r²SCAN+rVV10 run on single Ru adatom at a square-microfacet (A-type) step on the Au(111) surface (remark: the adatom is metastable, as it's lower once it enters or rearranges the surface) finished: distance to the nearest Au atom (at the step's foot) = 2.64 Å, Bader charge (at the step's foot) = 0.46 e, magnitude of its Hirshfeld spin moment (at the step's foot) = 2.48 μB